DFT results

CrSn₂ in P6₂22, -1.5% (0001) biaxial strain by r2SCAN meta-GGA => density of states within about 0.2 eV of the Fermi level 0.579 states/eV per atom, spin polarisation near the Fermi level -8.86 %, largest spin moment on one atom 3.901 μB
La₂RhIn₄Ge₂ in I4/mmm, cell parameters taken from La₂RhAl₄Ge₂ by DFT (PBEsol) => density of states within about 0.2 eV of the Fermi level 0.394 states/eV per atom
Zr₄TiAl₃ in Fmmm by DFT (PBEsol) => density of states within about 0.2 eV of the Fermi level 1.088 states/eV per atom, spin polarisation near the Fermi level 0.18 %, largest spin moment on one atom 0.081 μB
Sc₄RhCu₂In in R-3m, shear strain of +3% between the [0001] and [1-100] directions by DFT (PBEsol) => density of states within about 0.2 eV of the Fermi level 0.665 states/eV per atom, energy relative to the unstrained cell 1.800 meV/atom, shear stress 1.115 GPa
MgTaPt₂ in Fm-3m by HSE06 hybrid DFT => density of states within about 0.2 eV of the Fermi level 0.516 states/eV per atom, mean Fermi velocity 6.267 10⁵ m/s
NbFeIrNi in Pmmm, -4.5% biaxial strain in the (001) plane, other dimensions held by SCAN+rVV10 => density of states within about 0.2 eV of the Fermi level 0.447 states/eV per atom, mean Fermi velocity 4.655 10⁵ m/s, spin polarisation near the Fermi level -43.73 %, largest spin moment on one atom 1.858 μB
NbTiSe4 in Cmmm by r2SCAN meta-GGA => density of states within about 0.2 eV of the Fermi level 0.541 states/eV per atom
ScRu₂BP in Cmcm, cell parameters taken from YRu₂BP by DFT (PBEsol) => density of states within about 0.2 eV of the Fermi level 0.521 states/eV per atom, shear modulus (Hill average) 55.83 GPa, Young's modulus (Hill average) 150.4 GPa, Poisson's ratio (Hill average) 0.347, longitudinal speed of sound in a polycrystal 6.040 km/s, transverse speed of sound in a polycrystal 2.924 km/s
ZnRhSi₂ in Pmmn by DFT (PBEsol) => density of states within about 0.2 eV of the Fermi level 0.302 states/eV per atom, shear modulus (Hill average) 40.42 GPa, Young's modulus (Hill average) 110.8 GPa, Poisson's ratio (Hill average) 0.371, longitudinal speed of sound in a polycrystal 5.507 km/s, transverse speed of sound in a polycrystal 2.493 km/s
AgZnBi in C2/m, -1.2% (010) biaxial strain by DFT-LDA => density of states within about 0.2 eV of the Fermi level 0.264 states/eV per atom
Ir₃Te₄ in R-3m by rev-vdW-DF2 => density of states within about 0.2 eV of the Fermi level 0.892 states/eV per atom
HfAlGe in Cmcm by DFT (PBEsol) => density of states within about 0.2 eV of the Fermi level 0.434 states/eV per atom
TaNbC2 in P-3m1, at 12 GPa by r2SCAN meta-GGA (remark: doubtful) => density of states within about 0.2 eV of the Fermi level 0.445 states/eV per atom
HfNb₂P in Cmcm, pressure: 10 GPa by DFT (PBEsol) => density of states within about 0.2 eV of the Fermi level 0.466 states/eV per atom
La₂RuFeSi₄ in Amm2 by AM05 => density of states within about 0.2 eV of the Fermi level 0.551 states/eV per atom
Y₄AsN₂Se in P2/m by DFT-LDA => density of states within about 0.2 eV of the Fermi level 0.247 states/eV per atom
MgTaCo₄Ga₂ in P4/mmm, uniaxially strained by +2.25% along [110] by DFT-LDA => density of states within about 0.2 eV of the Fermi level 0.791 states/eV per atom, largest spin moment on one atom 0.000 μB
Ni₃FePt₄ in P4/mmm by DFT (PBEsol) => density of states within about 0.2 eV of the Fermi level 1.326 states/eV per atom, spin polarisation near the Fermi level -40.12 %, shear modulus (Hill average) 106.0 GPa, Young's modulus (Hill average) 277.8 GPa, elastic constant C11 424.4 GPa, elastic constant C12 136.2 GPa
VNb₅Sn₂ in P-4m2, +1.6% (100) biaxial strain by rSCAN (remark: doubtful: the cells may differ in a second way, such as a distortion that only some of them made, so their differences needn't come from the stated change) => density of states within about 0.2 eV of the Fermi level 1.201 states/eV per atom
Hf₂Co₆C in Fm-3m by PBEsol+SOC => density of states within about 0.2 eV of the Fermi level 0.568 states/eV per atom, largest spin moment on one atom 0.366 μB, largest orbital moment on one atom, in size 0.017 μB
KMn4As3 in P4/mmm by optPBE-vdW (remark: doubtful: it relaxed to a cell whose proportions differ from the given one's by over 8%) => density of states within about 0.2 eV of the Fermi level 0.611 states/eV per atom, spin polarisation near the Fermi level -26.55 %, largest spin moment on one atom 2.367 μB
ZrNb2Pt in Ama2 by HSE06 hybrid DFT => density of states within about 0.2 eV of the Fermi level 0.415 states/eV per atom
RbSiTe₂ in I4/mcm by optB86b-vdW => density of states within about 0.2 eV of the Fermi level 0.308 states/eV per atom
Ni₃PtCu in R3m, pressure: 2.5 GPa by r2SCAN meta-GGA => density of states within about 0.2 eV of the Fermi level 0.875 states/eV per atom, spin polarisation near the Fermi level -64.53 %, largest spin moment on one atom 0.870 μB